Computed values

Crystal & Symmetry & System & Theory & Result \\
\hline
MgCd2HgS4 & I-42m & - & PBEsol & lowest zone-center optical phonon frequency (negative if imaginary) 42.12 cm^-1 \\
Sc6NiRu2Ir3 & C2/m & - & r2SCAN & lowest zone-center optical phonon frequency (negative if imaginary) 102.7 cm^-1 \\
Ag2Al2Se3Te & C2 & -1% (001) biaxial strain & r2SCAN & lowest zone-center optical phonon frequency (negative if imaginary) 24.75 cm^-1; mean electronic dielectric constant ε_∞ 6.509; long-wavelength index of refraction (isotropic average) 2.551 \\
CsO4Br & F-43m & on the lattice of CsO4Cl & HSE06 & lowest zone-center optical phonon frequency (negative if imaginary) -34.20 cm^-1 \\
InGa2BSb4 & Pm & +2% (001) biaxial strain & MACE-MPA-0 (machine-learned potential) & lowest zone-center optical phonon frequency (negative if imaginary) 39.36 cm^-1 \\
D03 Cu3Al & - & uniaxial [001] strain of +2% & HSE06 & lowest zone-center optical phonon frequency (negative if imaginary) 150.9 cm^-1 \\
HfTiSe2Te2 & P3m1 & -2% biaxial strain in the (0001) plane & rVV10 & lowest zone-center optical phonon frequency (negative if imaginary) 21.97 cm^-1 \\
InAl2B2N5 & Imm2 & uniaxial [001] strain of +3% & HSE06 & lowest zone-center optical phonon frequency (negative if imaginary) 133.6 cm^-1 \\